DFT results

crystal; space group; functional; D(E) averaged from about 0.2 eV below to about 0.2 eV above EF [states/eV per atom]; spin polarisation in the vicinity of the Fermi level [%]; largest atomic spin magnetic moment [μB]
CrCoCuIn; P4/nmm; r2SCAN-L; 0.744; 36.69; 2.790